Q: What does PET-MAD-S 1.6 (machine-learned potential) give for tetragonal ordered Ge₀.₅Si₀.₅C (space group I-42d)?
A: The C44 is 213.3 GPa, the polycrystalline Poisson's ratio ν (Hill average) is 0.167, the empirical Vickers hardness estimate is 24.92 GPa, the isotropic aggregate V_P is 9.421 km/s, the transverse acoustic velocity v_T in polycrystalline form is 5.955 km/s and the Debye temperature from elastic constants is 873.7 K.